DFT results

r2SCAN meta-GGA run on mercury zinc sulfide HgZn2S3 (space group P3m1, #156), (11-20) facet, thickness t = 9.7 Å finished: surface formation energy = 0.36 J m-2
PET-OMat-S (machine-learned potential) run on intermetallic Nb5CrMn4(110) surface (space group P4/mmm, #123), thickness t = 8.6 Å finished: surface formation energy = 2.39 J m-2
r2SCAN meta-GGA run on BaIrGeO6(11-20) surface (space group P312, #149), thickness t = 10.2 Å (remark: not the ground state; doubtful) finished: surface formation energy = 0.70 J m-2
WC run on NiCu5 (space group P-3m1), (11-20) surface, 3.8 Å film (remark: doubtful: it includes the strain energy of another functional's geometry) finished: surface formation energy = 2.40 J m-2
PET-OMat-S (machine-learned potential) run on Pt2Al (space group Pnma), (100) surface, 10.8 Å film finished: surface formation energy = 1.74 J m-2
MACE-MPA-0 (machine-learned potential) run on Sc2RhPd (space group P4/mmm), (110) surface, 4.5 Å film finished: surface formation energy = 1.20 J m-2
HSE12 run on InAl4As3Sb2(010) surface (space group Cm, #8), thickness t = 8.4 Å (remark: doubtful: it includes the strain energy of another functional's geometry) finished: surface formation energy = 0.65 J m-2
HSE06 hybrid DFT run on intermetallic Ru5Rh(100) surface (space group C2/m, #12), thickness t = 4.7 Å (remark: doubtful: it includes the strain energy of another functional's geometry) finished: surface formation energy = 3.09 J m-2
DFT (PBEsol) run on MoPtNi2 (space group I-4m2), (100) surface, 5.4 Å film finished: surface formation energy = 2.92 J m-2
HSE06 hybrid DFT run on intermetallic Ti2Ni2CuAl5(100) surface (space group P4/mbm, #127), thickness t = 13.0 Å (remark: doubtful: it includes the strain energy of another functional's geometry) finished: surface formation energy = 2.03 J m-2
r2SCAN meta-GGA run on titanium niobium silicide TiNb2Si2 (space group P4/mbm, #127), (100) facet, thickness t = 10.0 Å finished: surface formation energy = 2.94 J m-2
DFT (PBEsol) run on CaTl2Br4 (space group C2/m), (001) surface, 15.8 Å film finished: surface formation energy = 0.08 J m-2
DFT-LDA run on intermetallic MnAl5(10-10) surface (space group P-62m, #189), thickness t = 12.1 Å (remark: doubtful: it includes the strain energy of another functional's geometry) finished: surface formation energy = 1.46 J m-2
r2SCAN meta-GGA run on SrBiO2Cl(010) surface (space group P2_1/m, #11), thickness t = 4.2 Å finished: surface formation energy = 0.49 J m-2
PET-OMAD-S (machine-learned potential) run on MgZn3SeTe3 (space group Cm), (010) surface, 8.5 Å film finished: surface formation energy = 0.26 J m-2
HSEsol run on Ba4TeI4 (space group C2/m), (010) surface, 7.3 Å film (remark: doubtful: it includes the strain energy of another functional's geometry) finished: surface formation energy = 0.37 J m-2